{"formula": "trigonal Ge2Si5C", "sg": "P3m1", "case": "neutral antisite Ge on the Si sublattice (site 2 of 5), 32-atom supercell, elemental reference states", "xc": "BEEF-vdW", "remark": "doubtful: it includes the strain energy of another functional's geometry", "formation enthalpy [eV]": 0.19}
{"formula": "Pb4Sn3S5Se2", "sg": "Cm", "case": "neutral Pb-on-Sn antisite (site 1 of 3), 42-atom cell, from the pure elements", "xc": "HSE06", "formation enthalpy [eV]": -0.44}
{"formula": "monoclinic TlZnCl3", "sg": "C2/m", "case": "neutral vacancy on the Tl sublattice, 30-atom supercell, elemental reference states", "xc": "HSE06", "remark": "doubtful: it includes the strain energy of another functional's geometry", "formation enthalpy [eV]": 3.07}
{"formula": "ScGaAl6N8", "sg": "Pm", "case": "neutral Ga-on-Al antisite (site 2 of 6), 32-atom cell, from the pure elements", "xc": "PET-OMat-S (machine-learned potential)", "formation enthalpy [eV]": 1.87}
{"formula": "trigonal AuAg", "sg": "P-3m1", "case": "neutral vacancy on the Ag sublattice, 36-atom supercell, Au-rich conditions", "xc": "SOGGA", "remark": "doubtful: it includes the strain energy of another functional's geometry", "formation enthalpy [eV]": 1.18}
{"formula": "CuSO4", "sg": "Pnma", "case": "neutral Cu interstitial, 48-atom cell, from the pure elements", "xc": "r2SCAN", "remark": "not the ground state", "formation enthalpy [eV]": 0.67}
{"formula": "tetragonal Y2ZnAl", "sg": "P4/mmm", "case": "neutral H at an interstitial site, 32-atom supercell, elemental reference states", "xc": "SOGGA", "remark": "doubtful: it includes the strain energy of another functional's geometry", "formation enthalpy [eV]": -0.44}
{"formula": "Cd3Zn4S7", "sg": "Cm", "case": "neutral S vacancy (site 4 of 7), 28-atom cell, from the pure elements", "xc": "LDA", "remark": "doubtful: it includes the strain energy of another functional's geometry", "formation enthalpy [eV]": 2.93}
{"formula": "KH3Cu2P2O8F2", "sg": "C2/m", "case": "neutral O vacancy (site 2 of 3), 36-atom cell, from the pure elements", "xc": "SevenNet-l3i5 (machine-learned potential)", "formation enthalpy [eV]": 3.55}
{"formula": "AgCrTiS4", "sg": "P2/m", "case": "neutral Ti vacancy, 28-atom cell, from the pure elements", "xc": "WC", "remark": "doubtful: it includes the strain energy of another functional's geometry", "formation enthalpy [eV]": 5.85}
{"formula": "cubic Fe3Sn7", "sg": "Im-3m", "case": "neutral C at an interstitial site, 40-atom supercell, Sn-rich conditions", "xc": "PBEsol", "formation enthalpy [eV]": 2.57}
{"formula": "tetragonal CaIr4Si2", "sg": "P42/mnm", "case": "neutral antisite Ir on the Ca sublattice, 28-atom supercell, elemental reference states", "xc": "OFR2", "remark": "doubtful: it includes the strain energy of another functional's geometry", "formation enthalpy [eV]": 4.29}